Simulation summary

| Compound | Space group | Theory | Remark | Result |
|---|---|---|---|---|
| ordered BaCaSi0.5Ge0.5Se4 | Pm, no. 6 | DFT (PBEsol) | - | mh* (harmonic average over directions) 0.461 m₀ |
| HfMgO3 | C2/m, no. 12 | r2SCAN+D3(BJ) | doubtful | mh* (harmonic average over directions) 2.172 m₀ |
| InN6Sc5 | P-3m1, no. 164 | DFT (r2SCAN) | - | mh* (harmonic average over directions) 0.396 m₀; VRH shear modulus G 146.8 GPa; Young's modulus (Voigt–Reuss–Hill average) 356.6 GPa; C11 425.4 GPa; C12 107.5 GPa |
| CaN2Cl2 | C2/m | vdW-DF-cx | doubtful | mh* (harmonic average over directions) 4.342 m₀ |